First-principles data

With r2SCAN+rVV10, we obtain for a sheet of MnBi2Te4 a valence band maximum below the vacuum level of 4.96 eV.
Calculations on a sheet of MoS2 (two layers, parallel, S over S) with PBE+D3(BJ) yield a valence band maximum below the vacuum level of 5.70 eV.